Calculated properties

triclinic PrY17Ir6O36 [#1] was studied in r2SCANh, where its V/N equals 13.6 Å³/atom.

PaB12 [Fm-3m] was studied in DFT (r2SCAN), where its theoretical E_gap equals 0.00 eV.

Within DFT (r2SCAN), Zr3NiO [Cmcm] is found to have a V/N of 16.0 Å³/atom.

MgTiMo(PO4)3 [R3c] was studied in r2SCAN+U, where its E_f equals -2.67 eV per atom.

orthorhombic cobalt arsenic sulfide [#31] was studied in DFT (r2SCAN), where its elastic shear modulus equals 110 GPa and its Young's modulus equals 262 GPa.

Interstitial Cu in CdZn4Te4S [Imm2] was studied in r2SCAN+rVV10 (remark: may include the filling of a band), where its interstitial copper binding energy equals -2.30 eV.

SrYScTe4 [P2/m] was studied in DFT (r2SCAN), where its magnetic moment equals 0.00 Bohr magnetons per atom.

triclinic SrPrEuNbO6 [#2] was studied in r2SCAN+rVV10 (remark: 4f moments left out), where its magnetic moment equals 0.00 Bohr magnetons per atom.

monoclinic Sr2V3O9 [#9] was studied in r2SCAN+rVV10, where its density equals 4.30 g/cm³, its energy relative to competing phases equals -7 meV per atom and its cohesive energy equals 6.16 eV per atom.

Co at an interstitial site (Co_{i}) in monoclinic BiInTe3 [#11] was studied in r2SCAN+rVV10, against HSE06's band edges, where its donor ionization energy equals 0.02 eV and its distance of the deepest charge transition level from the closer band edge equals 0.35 eV.

cubic Zr7TaC8 [#225] was studied in DFT (r2SCAN), where its magnetic moment equals 0.00 Bohr magnetons per atom.

Within r2SCAN+rVV10, cubic Ra4TiAs4 [#218] is found to have a magnetic moment of 0.00 Bohr magnetons per atom.

Within HSE06+D3, trigonal Pb2Bi2Te5 [#164] is found to have a magnetic moment of 0.00 Bohr magnetons per atom.

Within DFT (r2SCAN), monoclinic Rb3Au3In [#12] is found to have a bulk modulus B of 22 GPa.

A (100)-oriented surface of orthorhombic MgCuAs [#62] was studied in r2SCAN+rVV10 (remark: may be polar), where its surface energy equals 1.04 J/m^2.

Within the study of adsorption in HSE06+D4 (starting from r2SCAN+rVV10's structures), a (010)-oriented surface of monoclinic AgAsSe3F6 [#12] is found to have an E_ads of CO (HSE06+D4) of -0.28 eV.

triclinic Sr7CdMn4Sb4O24 [#1] was studied in hybrid DFT (HSE06), where its density equals 6.11 g/cm³ and its energy relative to competing phases equals 24 meV per atom.

orthorhombic cadmium germanium nitride [#33] was studied in DFT (r2SCAN), where its density equals 6.74 g/cm³, its energy relative to competing phases equals -7 meV per atom and its cohesive energy equals 3.74 eV per atom.

Within r2SCAN+rVV10, a (101)-oriented surface of orthorhombic La2ZrO5 [#62] is found to have a VBM depth below vacuum of 5.17 eV.

monoclinic Sr5PbNb36O96 [#6] was studied in DFT (r2SCAN), where its density equals 5.09 g/cm³, its energy relative to competing phases equals 10 meV per atom and its cohesive energy equals 6.68 eV per atom.

trigonal Bi2Mg4O9 [#165] was studied in DFT (r2SCAN), where its V/N equals 11.4 Å³/atom.

Within DFT (r2SCAN), the (001) surface of Ti9In3O2 [C2/m] is found to have a r2SCAN-calculated energy of nondissociative adsorption of H2 of -0.20 eV.

Within DFT (r2SCAN), the (211) surface of Nb3Ir [Pm-3n] is found to have a work function φ of 4.00 eV.

tetragonal K5AgO2Se [#123] was studied in r2SCAN+rVV10, where its elongation of the Wulff shape equals 1.41, its degree of flatness of the equilibrium particle shape equals 1, its Wulff area fraction of the main facet family equals 67 %, its area-averaged γ of the equilibrium crystal shape (ECS) equals 0.36 J/m^2, its formation energy ΔEf for a 5 nm crystallite equals -1.084 eV per atom and its Wulff crystal sphericity equals 0.862.

Within r2SCAN+rVV10, orthorhombic Sc2Se2S [#70] (no spin) is found to have an E_f of -2.05 eV per atom.

Within r2SCAN+rVV10, the (10-14) surface of KYTe2 [R-3m] is found to have a VBM depth below vacuum of 4.80 eV.

orthorhombic CdIn2GeN4 [#31] was studied in hybrid DFT (HSE06), where its theoretical E_gap equals 1.40 eV.

Within DFT-PBEsol, the (0001) surface of V2InN [P63/mmc] is found to have a surface energy of 1.72 J/m^2.

A (110)-oriented surface of orthorhombic La4CoO8 [#65] was studied in DFT (r2SCAN), where its surface energy equals 0.83 J/m^2.

Within hybrid DFT (HSE06), La2Ti2O7 [Cmc21] is found to have an optical dielectric constant of 4.69, a lowest optical phonon frequency at Γ of 42 1/cm and a frequency of the highest optical mode at the Γ point (LO–TO splitting included) of 862 1/cm.

Within DFT (r2SCAN), G-phase Hf6Co16Ge7 is found to have an elongation of the Wulff shape of 1, a degree of flatness of the equilibrium particle shape of 1, an area-averaged γ of the equilibrium crystal shape (ECS) of 2.139 J/m^2, a formation energy ΔEf for a 5 nm crystallite of -0.168 eV per atom and a Wulff crystal sphericity of 0.96.

sulvanite Cu3NbTe4 [P-43m] was studied in hybrid DFT (HSE06), where its Nv*K* for holes (HSE06) equals 2.0, its hole mass mh along the lowest-mass direction with the HSE06 hybrid functional equals 0.46 mₑ, its HSE06 hole effective mass along the heaviest direction equals 0.46 mₑ, its min[E_VB1(k) − E_VB2(k)] for the top two valence bands near the VBM (HSE06) equals 0.00 eV, its assured valence-band Fermi surface complexity factor Nv*K* from HSE06 equals 2.0 and its assured valence-band density of states effective mass at the HSE06 level equals 0.72 mₑ.